DFT results

Co3NiSi8 (space group C2/m), -3.6% uniaxial strain along [001] by PBE -> maximum first-shell Ni–neighbour separation r_max 2.353 Å, average transverse strain 1.201 %
Ni₃PtGe₂Si₂ (space group Pm), -1.5% strain applied along the [001] axis by PBE -> maximum first-shell Ni–neighbour separation r_max 2.945 Å, average transverse strain 0.483 %
MgNi2P (space group Pnma), +1% uniaxial strain along [001] by PBEsol -> maximum first-shell Ni–neighbour separation r_max 2.840 Å, average transverse strain -0.295 %
ordered NiGe₀.₁₂₅Si₀.₈₇₅ (space group Cm), -0.5% biaxial strain parallel to (001) by PBEsol -> maximum first-shell Ni–neighbour separation r_max 2.724 Å, (001) out-of-plane strain 0.424 %